monoclinic HfO2, Pd substitutional on Hf (PdHf), net spin 1 μB at charge -1 and 0 μB at charge -2, in a metastable form at charge -1 by DFT-HSE06 (remark: the carrier changes its orbital on the way; the host also self-traps holes; such barriers missed their lab check, and real ones can be far lower) -> Marcus barrier height for hole trapping at the defect with charge -2 0.07 eV
diamond cubic Si, Zn–vacancy complex (ZnSi–VSi), net spin 1 μB at charge -1 and 2 μB at charge -2, in a metastable form at charge -2 by DFT-r2SCAN (remark: it has rearranged away from the named sites; the spin is unsure; the carrier changes its orbital on the way; one charge would lose its carrier to a band; such barriers missed their lab check, and real ones can be far lower) -> Marcus barrier for electron capture in charge state -1 0.06 eV